formula  symmetry  system  method  result
Hf4Sn3Ge  P-43m  -  r2SCAN  density 7.237 g/cm³; mean distance to the nearest neighbour 2.700 Å; lattice constant a 6.401 Å; mean distance from the Hf site to its 4 nearest neighbours 2.774 Å
Al3As2Sb  I-4m2  -  LDA  bulk modulus 67 GPa
In3GaSe2S2  P3m1  -  MACE-MPA-0+D3(BJ) (machine-learned potential)  elastic constant C44 11.57 GPa; Poisson's ratio (Hill average) 0.262
LuSi2NbO8  I-4m2  +3.6% biaxial strain parallel to (100), zero out-of-plane strain  MACE-MPA-0 (machine-learned potential)  energy relative to the unstrained cell 42.98 meV/atom; mean in-plane stress, positive in tension 15.62 GPa